DFT results

Formula, Case, Theory, Remark, Energy of the adsorbed system relative to the separated surface and adsorbate [eV]
clean GaAs(001)-c(4×4)α, "reaction Sb2(g) → Sb2* (adsorption of a growth species), 1.28 nm² cell", r2SCAN+rVV10, not checked against measurements, -2.01